Simulation summary

When TaGe2 [P6222] is calculated with optB86b-vdW, the E_f is -0.25 eV atom⁻¹.
When HgLi2SiSSe3 [P1] (P1 site ordering, fraction of unlike pairs = 67%) is calculated with PET-OMat-S (machine-learned potential), the relative energy taking the Cm atomic ordering with 67% unlike-species pairs as zero is 1.933 meV/atom.
We ran r2SCAN on Sc4WMn5 [P4/mmm] (no spin) and found that its atomic volume is 14.9 Å^3/atom.
We ran PBEsol on SnPbSeTe [P4mm] and found that its atomic volume is 30.0 Å^3/atom.
We ran rev-vdW-DF2 on WSBr4 [P-1] (P = 1 GPa) and found that its calculated lowest direct bandgap is 1.226 eV.
We ran TASK on ZnV3N2 [P63/mmc] and found that its density of states N(E) averaged over approximately E_F ± 0.4 eV is 0.560 states/eV per atom.
We ran r²SCAN+D3(BJ) on C6F4I2 [P21/c] (ε_biax = +2% in the (001) plane, all other strains zero) and found that its hole eff. mass (directional harmonic avg.) is 1.934 m_e.
When C24H12Cl4N4O2S8 [P-1] (at 1.5 GPa) is calculated with r2SCAN, the density of states N(E) averaged over approximately E_F ± 0.4 eV is 0.072 states/eV per atom.
We ran LDA on MgRb2Br2Cl2 [I4/mmm] and found that its atomic volume is 28.0 Å^3/atom.
When Sn5AuIr4 [P4/mmm] is calculated with PBEsol, the E_f is 0.05 eV atom⁻¹.
When NbVRu4Zn2 [P4/mmm] (-1% uniaxial strain along [110]) is calculated with r2SCAN, the density of states N(E) averaged over approximately E_F ± 0.2 eV is 0.570 states/eV per atom, the energy difference ΔE with respect to the unstrained lattice is 1.469 meV/atom and the uniaxial tensile stress (negative in compression) is -3.091 GPa.
We ran r2SCAN on Hg6ZnTe7 [R3m] and found that its E_f is -0.23 eV atom⁻¹.
We ran PBEsol on CrCsTe2 [R3m] (under biaxial strain of +1% in the (0001) plane) and found that its electron band mass is 0.33 m_e.
We ran B1WC on AgYTe2 [P-3m1] and found that its calculated lowest direct bandgap is 1.944 eV.
We ran SevenNet-l3i5 (machine-learned potential) on MnNbTa [Imma] (remark: without LO-TO splitting) and found that its highest phonon wavenumber at q = 0 (without LO–TO splitting) is 286 cm^-1.
We ran rev-vdW-DF2 on Sn3TiS7Te [P3m1] (uniaxial strain ε = +1.2% along [11-20]) and found that its energy difference ΔE with respect to the unstrained lattice is 0.782 meV/atom and its uniaxial tensile stress (negative in compression) is 1.027 GPa.
We ran rVV10 on C16H4Cl4N4 [P-1] and found that its electron band mass is 4.01 m_e.
When C26H12Br4FeO2S12 [C2/c] (under biaxial strain of -2% in the (001) plane) is calculated with LDA, the magnetization M is 0.09 μB per atom.
When Mg2Y3Sn [P-3m1] (on the lattice of Mg2Y3Al) is calculated with mBEEF, the calculated band gap E_g is 0.00 eV.
We ran HSE06 on CSe2 [Pa-3] (P = 0.5 GPa) and found that its electron band mass is 1.52 m_e.
When CoLi5SeO2 [P4/mmm] is calculated with r2SCAN, the atomic volume is 13.1 Å^3/atom.
We ran r²SCAN+rVV10 on Si2Te [Cmcm] and found that its density of states N(E) averaged over approximately E_F ± 0.2 eV is 0.088 states/eV per atom.
When InVNbC [P-3m1] is calculated with r²SCAN+SOC, the atomic volume is 14.6 Å^3/atom.
When VTi2HfN4 [Cm] (at the lattice parameters of HfZr2VN4) is calculated with r2SCAN, the density of states N(E) averaged over approximately E_F ± 0.4 eV is 0.393 states/eV per atom and the largest local spin magnetic moment μ_spin is 2.029 Bohr magnetons.
We ran HSEsol on Sc2OsNi [P4/mmm] and found that its average v_F is 5.864 10⁵ m/s, its shear modulus (VRH average) is 75.94 GPa, its Young's modulus (Voigt–Reuss–Hill average) is 194.5 GPa, its elastic stiffness constant C11 is 285.2 GPa, its elastic stiffness constant C12 is 85.28 GPa and its elastic stiffness constant C13 is 82.52 GPa.
When V2O5 [Pbam] is calculated with PBEsol (remark: doubtful: it relaxed to a cell whose proportions differ from the given one's by over 8%), the hole eff. mass (directional harmonic avg.) is 2.708 m_e.
When ScAgSe2 [P3m1] is calculated with DD-RSH-CAM, the calculated band gap E_g is 2.17 eV.
When Pd3Co [I4/mmm] is calculated with HISS, the magnetization M is 0.79 μB per atom. In experiments on Pd3Co (phase not stated), the saturation moment per atom is 0.85 μB (extrapolated to 0 K and infinite field, magnetic induction).
We ran PBEsol on LiSmCu2P2 [P-3m1] and found that its density of states N(E) averaged over approximately E_F ± 0.2 eV is 1.630 states/eV per atom, its spin polarisation near the Fermi level is 87.55 % and its largest local spin magnetic moment μ_spin is 5.283 Bohr magnetons.
We ran r²SCAN+D3(BJ) on Sc3SbSe2Te4 [Pm] and found that its density ρ is 5.397 g/cm3, its average nearest-neighbour interatomic distance is 2.792 Å, its lattice parameter a is 7.082 Å, its cell length b is 4.023 Å, its c lattice constant is 10.28 Å and its conventional unit cell angle β is 103.6 °.
When CrRbSe2O8 [P-3] is calculated with r2SCAN, the density ρ is 3.851 g/cm3, the average nearest-neighbour interatomic distance is 1.791 Å, the lattice parameter a is 4.963 Å, the c lattice constant is 8.560 Å and the avg. NN distance at the Se site (4 neighbors) is 1.656 Å.
We ran LDA on Ir2YP2 [P4/nmm] and found that its E_f is -1.09 eV atom⁻¹.